Simulation summary

Formula	Space group	Theory	Largest single-site spin moment (m$_{max}$) [μB]
UNaK$_{2}$Cl$_{6}$	Fm$\bar{3}$m, no. 225	r2SCAN	2.906